| formula | space group | method | result |
|---|---|---|---|
| CsWAsO6 | P4122 | r²SCAN | magnetic moment per atom 0.00 μB per atom |
| Na3SrAu | Pmmn | r2SCAN+rVV10 | ΔE_f -0.30 eV atom⁻¹ |
| InGa4 | I4/mmm | a learned potential, harmonic, on a structure that the potential relaxed and DFT didn't | frequency of the softest zone-centre optic mode with a machine-learning interatomic potential (negative when imaginary) -39 cm^-1; ω_max(Γ) (MLIP, no LO-TO splitting) 231 cm^-1; MLIP-predicted frequency of the softest cell-doubling mode (negative for an unstable mode) -12 cm^-1; largest imaginary phonon frequency from a machine-learning potential (given as negative, 0 if none) -39 cm^-1; phonon ω_max (MLIP) 240 cm^-1 |
| Cs4BaAs2 (cesium barium arsenide) | P42/mcm | r2SCAN+rVV10 | calculated energy gap 0.87 eV |